First-principles data

compound & case & functional & remark & result \\
\hline
SiH$_{3}$CH$_{3}$/PtSi(011) (b < a < c setting, Si-terminated) with 6.3 Cl/nm² preadsorbed & cell cross-section 1.58 nm^2 & optB88-vdW//rev-vdW-DF2 & the same calculation in rev-vdW-DF2 missed its lab check on clean surfaces; the surface itself rearranges & E$_{ads}$ (negative if bound) -0.32 eV; coverage-induced change in adsorption energy from the clean surface (positive if weaker) 0.06 eV \\
SiCl$_{2}$F$_{2}$ on the Si-terminated ZrSi$_{2}$(021) surface (axes c < a < b) & - & optB88-vdW//rev-vdW-DF2 & the same calculation in rev-vdW-DF2 missed its lab check & E$_{ads}$ (negative if bound) -0.39 eV; energy of formation from HF(g), SiH$_{4}$(g), HCl(g) and H$_{2}$(g) -4.68 eV \\
Al(C2H5)2(dmap) adsorbed on Al-terminated NiAl(100) & dmap: 1-dimethylamino-2-propoxide & rev-vdW-DF2 & this method missed its lab check & E$_{ads}$ (negative if bound) -2.31 eV; formation energy (reference states: Al(s), CH$_{4}$(g), H$_{2}$O(g), NH$_{3}$(g), H$_{2}$(g)) 3.48 eV \\
CH$_{3}$ adsorbate on a bare m-ZrO$_{2}$($\bar{1}$11) slab & adsorbed as the whole molecule, 0.75 per square nanometre & RPBE-D3//r²SCAN+rVV10 & not checked against measurements & adsorption energy E$_{ads}$ (negative = exothermic) -0.42 eV \\
MeOH adsorbed on bare GaSb(110) & coverage 0.63 per nm², intact & ωB97M-V//r²SCAN+rVV10 & the same calculation in r2SCAN+rVV10 missed its lab check & adsorption energy E$_{ads}$ (negative = exothermic) -0.94 eV \\
CF4 adsorbed on bare Pt(111) & coverage 0.94 per nm², intact & rev-vdW-DF2 & the same calculation in r2SCAN+rVV10 missed its lab check & adsorption energy E$_{ads}$ (negative = exothermic) -0.17 eV \\
PH$_{3}$ on the (0001) surface of low quartz, α-SiO$_{2}$, with 9.7 F per nm² & adsorbed as the whole molecule, 0.70 per square nanometre & rev-vdW-DF2//r²SCAN+rVV10 & not checked against measurements & adsorption energy E$_{ads}$ (negative = exothermic) -0.16 eV \\
atom of nitrogen adsorbed on the GaAs(110) slab with a single OH bound to each uppermost Ga and a single H bound to each uppermost As & at an adsorbate coverage of 0.74 per square nanometre & RPBE-D3//r²SCAN+rVV10 & not checked against measurements; the surface is metastable, as it has a lower form; at best metastable, as a reacted form is lower in r2SCAN+rVV10; a bond of the surface opens & adsorption energy E$_{ads}$ (negative = exothermic) -3.28 eV; adsorption energy referenced to half a gas-phase N$_{2}$ molecule 1.78 eV \\